{"compound": "Ga_Si near the SiO2/Al0.25Ga0.75N heterointerface on the polar faces", "system": "interface 1, a-SiO2 on the metal face of Al0.25Ga0.75N(0001), 1.8 Å into the SiO2, site coordinated by 4 O", "method": "TASK", "remark": "one site in one model; one charge is only metastable; involves a charge at which the stack's own anions bond to each other; the same calculation in HSE06 missed its lab check", "transition level above valence band of Al0.25Ga0.75N (+1/0) [eV]": -0.15}
{"compound": "an N vacancy near the interface of Si3N4 on the polar faces of Al0.25Ga0.75N", "system": "1.5 Å into the amorphous Si3N4 from interface 1, the metal face, (0001), of Al0.25Ga0.75N against Si3N4, at a site bonded to 1 Ga + 2 Si", "method": "HSE06", "remark": "one site in one model; a metastable level; the defect moves or rebonds away from this site; not converged with the cell's size; this method missed its lab check", "transition level above valence band of Al0.25Ga0.75N (+1/0) [eV]": 2.75, "transition level below conduction band of Al0.25Ga0.75N (+1/0) [eV]": 0.97, "transition level above valence band of amorphous Si3N4 (+1/0) [eV]": 2.08, "transition level below conduction band of amorphous Si3N4 (+1/0) [eV]": 2.37, "transition level above valence band of Al0.25Ga0.75N (0/-1) [eV]": 2.20, "transition level below conduction band of Al0.25Ga0.75N (0/-1) [eV]": 1.52}
{"compound": "an O vacancy with 2 N in place of 2 O beside it near the interface of Al2O3 on Al0.25Ga0.75N(0001)", "system": "0.8 Å into the amorphous Al2O3 from interface 1, the Ga face, (0001), of Al0.25Ga0.75N against Al2O3", "method": "HSE06", "remark": "one site in one model; this method missed its lab check", "transition level above valence band of Al0.25Ga0.75N (+1/0) [eV]": 1.43, "transition level above valence band of Al0.25Ga0.75N (0/-2) [eV]": 3.53}